reaction Ru(Me-amd)2(CO)2* → Ru(Me-amd)(CO)2* + Me-amd* on Ru(0001) precovered with 4.4 C2H5 per nm², 1.59 nm² cell, Me-amd: N,N'-dimethylacetamidinate by rev-vdW-DF2 (remark: the layer rearranges into a higher form than its reference, and a lower one may exist; the search may have missed a lower arrangement of the layer; DFT didn't follow the whole path) => transition-state Ru–N bond length for the bond being broken 2.11 Å, absolute value of the transition-state imaginary frequency, frozen slab 123 1/cm, net QTAIM charge on the adsorbate in the transition state -1.14 e, ΔE_ZPE‡ for the forward reaction -0.06 eV